First-principles data

Al self-diffusion along the Σ3 (111)[1-10] symmetric tilt grain boundary in fcc Al; RPBE (remark: the same calculation in r2SCAN missed its lab check); Evf of Al: 0.59 eV; Al self-interstitial atom formation energy: 2.63 eV